TaSn2 (No. 70) by r2SCAN+D3(BJ)-ATM -> calculated energy gap 0.00 eV
Ti4Pd4Zn (I4/mmm), neutral Ti vacancy, 27-atom cell by optB88-vdW -> density of states within about 0.4 eV of the Fermi energy 0.970 states/eV per atom
Ca2LaCu4Ga2 (No. 12), (110) surface, 7.8 Å film by r2SCAN+SOC -> calculated energy gap 0.00 eV
Cd2GeAs4 (No. 62), Sb replacing Ge, 1 in 4 by DFT (PBEsol) (remark: doubtful) -> energy of substitution 0.72 eV